compound	space group	case	method	length of lattice vector a [Å]	lattice parameter c [Å]	D_calc [g/cm^3]	mean nearest-neighbour (NN) spacing [Å]	minimum first-shell distance around F [Å]	d_max from F to its first coordination shell [Å]
Ba2FInO3	No. 129	biaxial ε_∥ = +1%, (001) plane	r2SCAN	4.220	13.79	6.173	2.334	2.618	3.109